Computed values

compound, symmetry, system, method, remark, result
Pd3Ag5, "Cmmm, #65", "substitutional Au impurity at the Ag site (Au_Ag) (site 2 of 3), 1 in 20", DFT (PBEsol), -, density of states within about 0.4 eV of the Fermi energy 0.444 states/eV per atom
InGa3Al2N4P2, C2, -, DFT (PBEsol), doubtful: it relaxed to a cell whose proportions differ from the given one's by over 8%, mixing energy relative to Ga2AlN2P and In2AlN2P in the Imm2 structure 8.836 meV atom⁻¹